We ran transition-state theory on ωB97M-V//r2SCAN+rVV10 on the reaction O-H* + SiH(NMe2)3 → O-Si(NMe2)3* + H2 (SiH(NMe2)3 = tris(dimethylamino)silane) on methylated amorphous SiO2 as a model for SiOCH, with 2.8 Si–CH3 nm⁻² and 1.4 OH nm⁻² (1.45 nm² supercell, gas pressure 10 Pa) (remark: r2SCAN+rVV10 missed its lab check on sticking probabilities; one patch of a glass that a learned potential made; the slab may have a lower form; with estimated vibrations) and found that its lg(k/s⁻¹) for the reaction starting from the adsorbed state, 250 °C is -6.2.